1. Pt<sub>2</sub>GeSi (P2<sub>1</sub>/c): PET-OMAD-S (machine-learned potential) (remark: without LO-TO splitting) highest phonon wavenumber at q = 0 (without LO–TO splitting) 385 cm-1
2. Ni<sub>2</sub>Cl<sub>3</sub>Br (C2/m): r²SCAN+rVV10 maximum local spin moment 1.568 μ_B
3. CoNi (R-3m), (10-10) slab, 4.2-Å-thick slab: PBEsol mean distance to the closest neighbouring atom 2.344 Å, separation of the film's two opposite outermost atomic planes 3.207 Å, minimum nearest-neighbour distance 2.323 Å
4. NaLi3Ge8N12 (Cm): PBEsol density 4.803 g/cc, mean distance to the closest neighbouring atom 1.875 Å, a 11.58 Å, unit-cell parameter b 9.661 Å, c-axis lattice parameter 5.598 Å, interaxial angle β in the conventional cell 118.9 °